Computed values

Calculations on BGa2N2P (#44) with r²SCAN (remark: without LO-TO splitting) yield a highest Γ-point phonon frequency of 812 cm^-1.

With GGA-PBEsol, we obtain for ordered Mg0.2Zn0.8Se0.4Te0.6 (#119) (uniaxial strain ∥ [001]: +1.2%) a cell volume per atom of 27 A^3/atom.

Calculations on Nb4Rh (#87) with r²SCAN (remark: without LO-TO splitting) yield a highest Γ-point phonon frequency of 250 cm^-1.

With r²SCAN, we obtain for Ga2Mg3O6 (#160) (-0.8% equibiaxial strain in (0001)) an ε(0) of 10.